DFT results

formula  space group  system  theory  remark  result
GaAlN₂  No. 156  +1% equibiaxial strain in (0001)  HSE06@PBE  doubtful: the step to a band edge, which was taken from another method's bands, may not hold here  theoretical bandgap 4.10 eV
FeCoNi₂B₂  No. 42  uniaxial strain ∥ [010]: +1.2%  RPBE  -  density of states within about 0.2 eV of the Fermi energy 0.851 states/eV per atom; spin polarization P close to the Fermi level -37.30 %; largest local spin magnetic moment μ_spin 2.058 μ_B
GaAlS₃  No. 31  -  DFT-PBEsol  -  mean atomic volume 22.3 Å3/atom
GeSiO4  F-43m  -  hybrid DFT (HSE06)  -  theoretical bandgap 6.20 eV
ScIn3O6  R3  -3% uniaxial strain along [0001]  DFT-PBE  -  theoretical lowest direct bandgap 2.371 eV
ZnCdW₂O₈  No. 3  uniaxial strain ∥ [100]: -1.6%  DFT (r2SCAN)  -  E_strain 1.391 meV/atom; tension-positive uniaxial stress -2.218 GPa
Ga7NSb6  R3m  -  r2SCAN+SOC  doubtful: it includes the strain energy of another functional's geometry  enthalpy of formation -0.05 eV atom⁻¹
W₂Mo₂S₅Se₃  -  free-standing 2D crystal, uniaxial strain of +3.6% in the sheet plane, transverse to the shortest primitive vector  HSE06@PBE  -  theoretical lowest direct bandgap 1.932 eV
TiTaSnSe6  P3m1  at 4 GPa  DFT (LDA)  -  density of states within about 0.2 eV of the Fermi energy 0.355 states/eV per atom
NbMo₃Se₈  No. 6  -  DFT (LDA)  doubtful: it includes the strain energy of another functional's geometry  enthalpy of formation -0.65 eV atom⁻¹
HfZrTi₂O₈  No. 82  +2.4% (001) biaxial strain, out-of-plane dimension fixed  DFT (LDA)  -  theoretical bandgap 2.88 eV
Ta2Nb2MoRuN6  P-6  -  DFT (r2SCAN)  -  mass density 10.14 g/cm³; average nearest-neighbor distance ⟨dNN⟩ 2.059 Å; a-axis lattice constant 5.179 Å; c-axis lattice parameter 5.846 Å; ⟨d⟩ from the Ru site to its 6 NNs 2.195 Å
Ga4SbAs3  P-43m  -  PET-MAD-S 1.6+D3(BJ) (machine-learned potential)  -  calculated Vickers hardness (empirical relation) 5.793 GPa; vL (polycrystal) 4.552 km/s; polycrystalline shear wave velocity 2.657 km/s; θD from the mean sound velocity 304.6 K
Ba₂HfVO₆  No. 123  -  DFT-PBE  -  density of states within about 0.2 eV of the Fermi energy 0.297 states/eV per atom; spin polarization P close to the Fermi level 94.26 %; largest local spin magnetic moment μ_spin 0.963 μ_B
Ta₂NbCN₂  No. 6  -  DFT (LDA)  doubtful: it includes the strain energy of another functional's geometry  enthalpy of formation -1.08 eV atom⁻¹
SiGe  No. 51  -1% equibiaxial strain in (010)  rSCAN  -  mean atomic volume 21.1 Å3/atom
Sr₂HfRuO₆  No. 87  -  MACE-MPA-0 (machine-learned potential)  -  enthalpy of formation -2.73 eV atom⁻¹
LiMn2S4  Fd-3m  -  AM05  doubtful  density of states within about 0.4 eV of the Fermi energy 0.467 states/eV per atom; spin polarization P close to the Fermi level -83.05 %
BaPd₅  No. 191  -  CHGNet 0.3.0 (machine-learned potential)  -  mean atomic volume 20.1 Å3/atom
LaCo₂BO₆  No. 155  -  MACE-MPA-0 (machine-learned potential)  -  softest optical mode frequency at q = 0 (negative if unstable) -110.8 cm-1
Pb₂ScBiO₆  No. 123  external pressure of 3 GPa  DFT-PBE  -  mean atomic volume 14.4 Å3/atom
Ta₃CN₂  No. 187  -  LAK  -  density of states within about 0.4 eV of the Fermi energy 0.329 states/eV per atom
Zn₃Pt₃Si₂  No. 47  external pressure of 8 GPa  revTPSS  doubtful: the k-mesh, or the interpolation on it, may be too coarse  density of states within about 0.2 eV of the Fermi energy 0.268 states/eV per atom
Y₃Sc₂InN₆  No. 8  -  DFT-PBEsol  -  enthalpy of formation -1.57 eV atom⁻¹
Ru₅Si₃  No. 55  uniaxial strain ∥ [001]: +2.4%  LDA (VWN)  -  density of states within about 0.4 eV of the Fermi energy 0.714 states/eV per atom
germanium(IV) nitride  No. 159  -1.5% equibiaxial strain in (11-20)  DFT-PBEsol  -  lattice strain perpendicular to the (11-20) planes 1.175 %
Na₂CoAlO₄  No. 12  uniaxial strain ∥ [001]: -1.6%  DFT-PBEsol  -  a-axis lattice constant 10.64 Å; b 2.889 Å; c-axis lattice parameter 4.884 Å; mass density 4.380 g/cm³; average nearest-neighbor distance ⟨dNN⟩ 2.012 Å; minimum distance from Co to its nearest neighbors 1.931 Å
HgZn3S2Se2  Pmm2  -  DFT (r2SCAN)  -  enthalpy of formation -0.72 eV atom⁻¹
Fe2CoPtNi4  Pmmm  -  DFT-PBEsol  -  theoretical bandgap 0.00 eV
NbSi₄C₅  No. 44  -  DFT-PBE  -  density of states within about 0.2 eV of the Fermi energy 0.214 states/eV per atom
K4AgAuBi2  C2/m  -1% biaxial strain in the (100) plane  DFT (r2SCAN)  -  distance from gold to the furthest atom in its first coordination sphere 2.764 Å; lattice strain perpendicular to the (100) planes 0.848 %
MnMo₃  No. 166  -  DFT-PBE  -  mass density 9.647 g/cm³; average nearest-neighbor distance ⟨dNN⟩ 2.667 Å; a-axis lattice constant 4.376 Å; c-axis lattice parameter 10.67 Å; ⟨d⟩ from the Mn site to its 8 NNs 2.676 Å